## B1 PbTe, neutral Pb vacancy, 32-site supercell
PBEsol results
mean outward shift of the defect site's first shell of neighbours: 0.004 Å
largest shift of a host atom: 0.031 Å

## SnGe3 [P63mc], neutral Ge-on-Sn antisite, 32-atom cell
PBEsol results
mean outward shift of the defect site's first shell of neighbours: -0.115 Å
largest shift of a host atom: 0.134 Å

## SnTiS2Se2 [P3m1], neutral Sn-on-Ti antisite defect, 24-site supercell
PBE+D3(BJ) results
mean outward shift of the defect site's first shell of neighbours: 0.119 Å
largest shift of a host atom: 0.183 Å

## ordered Ba0.5Sr0.5TiO3 [R3m], neutral Ti vacancy (site 1 of 2), 40-site supercell
PBEsol results
mean outward shift of the defect site's first shell of neighbours: 0.111 Å
largest shift of a host atom: 0.183 Å

## ordered Hf0.5Zr0.5Se2 [R-3m], neutral Se vacancy (next to 3 Hf, 3 Se and 1 Zr), 24-site supercell
r2SCAN results
mean outward shift of the defect site's first shell of neighbours: -0.223 Å
largest shift of a host atom: 0.723 Å

## Ta2O2F3 [C2/c], neutral F vacancy (site 1 of 2), 28-atom cell
PBE results
mean outward shift of the defect site's first shell of neighbours: 0.021 Å
largest shift of a host atom: 0.076 Å

## Ag3Pt [Pm-3m], neutral Pt-on-Ag antisite defect, 32-site supercell
PBEsol results
mean outward shift of the defect site's first shell of neighbours: -0.015 Å
largest shift of a host atom: 0.039 Å

## ordered SnS0.25Se0.25Te0.5 [P2/m], neutral S-on-Te antisite defect (site 1 of 2), -1.5% biaxial epitaxial strain on (001) (ordered-phase indexing), 32-atom simulation cell
PBE results
mean outward shift of the defect site's first shell of neighbours: -0.157 Å
largest shift of a host atom: 0.175 Å

## ordered Hf0.5Zr0.5 [P-6m2], neutral Hf vacancy, 36-site supercell
PBE results
mean outward shift of the defect site's first shell of neighbours: -0.008 Å
largest shift of a host atom: 0.031 Å

## ordered W0.5Mo0.5S0.5Se1.5 [Cm], neutral W-on-Mo antisite defect (next to 3 S and 3 Se), 24-site supercell
PBE+D3(BJ) results
mean outward shift of the defect site's first shell of neighbours: 0.001 Å
largest shift of a host atom: 0.006 Å

## ordered Cd0.5Hg0.5S0.5Se0.5 [R3m], neutral Hg vacancy, 28-site supercell
PBE results
mean outward shift of the defect site's first shell of neighbours: -0.076 Å
largest shift of a host atom: 0.160 Å

## AlAs, neutral As-on-Al antisite defect, 32-site supercell
PBE results
mean outward shift of the defect site's first shell of neighbours: 0.141 Å
largest shift of a host atom: 0.141 Å

## mitrofanovite Pt3Te4, neutral Pt vacancy (next to 3 Pt and 3 Te), 28-site supercell
PBE results
mean outward shift of the defect site's first shell of neighbours: -0.165 Å
largest shift of a host atom: 0.252 Å

## Ta2N [P-31m], neutral N vacancy (site 2 of 2), 27-atom cell
PBE results
mean outward shift of the defect site's first shell of neighbours: 0.001 Å
largest shift of a host atom: 0.029 Å

## ordered Mg0.5Zn0.5GeO3 [Pmc21], neutral Zn vacancy, 40-site supercell
PBE results
mean outward shift of the defect site's first shell of neighbours: 0.126 Å
largest shift of a host atom: 0.198 Å

## ordered W0.75Mo0.25Ge0.25Si1.75 [Pm], neutral Si vacancy (site 2 of 7), 24-site supercell
r2SCAN results
mean outward shift of the defect site's first shell of neighbours: -0.024 Å
largest shift of a host atom: 0.153 Å

## CsCl-type OsTi, neutral Os vacancy, 32-site supercell
PBEsol results
mean outward shift of the defect site's first shell of neighbours: -0.066 Å
largest shift of a host atom: 0.066 Å

## WIr3O8 [Immm], neutral O vacancy (site 3 of 3), 24-atom cell
PBE results
mean outward shift of the defect site's first shell of neighbours: -0.081 Å
largest shift of a host atom: 0.105 Å

## ZnSiAsSb [R3m], neutral As vacancy, 28-atom cell
PBEsol results
mean outward shift of the defect site's first shell of neighbours: 0.026 Å
largest shift of a host atom: 0.530 Å

## Ni2PdCoFe4 [Amm2], neutral Pd vacancy, 32-site supercell
PBEsol results
mean outward shift of the defect site's first shell of neighbours: -0.083 Å
largest shift of a host atom: 0.198 Å

## Zn2MgO3 [P31m], neutral Mg-on-Zn antisite defect (site 2 of 2), 36-site supercell
PBEsol results
mean outward shift of the defect site's first shell of neighbours: -0.011 Å
largest shift of a host atom: 0.029 Å

## BiLa4Sb3 [Pm-3m], neutral La vacancy (next to 6 Sb), 32-site supercell
r2SCAN results
mean outward shift of the defect site's first shell of neighbours: 0.054 Å
largest shift of a host atom: 0.054 Å

## ordered W0.5Mo0.5Se1.75Te0.25 [Cm], neutral Mo-on-Se antisite defect (site 1 of 7), 24-site supercell
r2SCAN+rVV10 results
mean outward shift of the defect site's first shell of neighbours: -0.072 Å
largest shift of a host atom: 0.180 Å

## Zr2S3Se [P3m1], neutral Se-on-S antisite (site 3 of 3), 54-atom cell
PBE+D3(BJ) results
mean outward shift of the defect site's first shell of neighbours: 0.032 Å
largest shift of a host atom: 0.034 Å

## ordered Mg0.25Zn0.75O [Pmm2], neutral O vacancy (next to 1 Mg and 3 Zn), 32-atom supercell at -1% (001) epitaxial strain
PBEsol results
mean outward shift of the defect site's first shell of neighbours: -0.161 Å
largest shift of a host atom: 0.254 Å

## In3NAs2 [P3m1], neutral In vacancy (next to 4 As), 24-atom cell
LDA results
mean outward shift of the defect site's first shell of neighbours: -0.479 Å
largest shift of a host atom: 0.507 Å

## ordered Ge0.875Si0.125 [P3m1], neutral Ge vacancy (site 5 of 7), 32-site supercell
PBE results
mean outward shift of the defect site's first shell of neighbours: -0.249 Å
largest shift of a host atom: 0.293 Å

## WMo3Se4Te4 [Imm2], neutral Se vacancy (next to 1 Mo and 2 W), 24-atom cell
rVV10 results
mean outward shift of the defect site's first shell of neighbours: -0.094 Å
largest shift of a host atom: 0.193 Å

## NaLiNb2O6 [R3], neutral Li-on-Nb antisite (site 2 of 2), 40-atom cell
PBE results
mean outward shift of the defect site's first shell of neighbours: 0.278 Å
largest shift of a host atom: 0.426 Å

## ordered Ga0.75Al0.25N [P-43m], neutral Ga-on-Al antisite defect, 32-site supercell
PBEsol results
mean outward shift of the defect site's first shell of neighbours: 0.048 Å
largest shift of a host atom: 0.048 Å

## CoNiSi4 [P-1], neutral Si vacancy (site 2 of 4), 36-atom cell
PBEsol results
mean outward shift of the defect site's first shell of neighbours: -0.007 Å
largest shift of a host atom: 0.049 Å

## AuCsSe [Cmcm], neutral Cs vacancy, 24-site supercell
PBE results
mean outward shift of the defect site's first shell of neighbours: -0.054 Å
largest shift of a host atom: 0.571 Å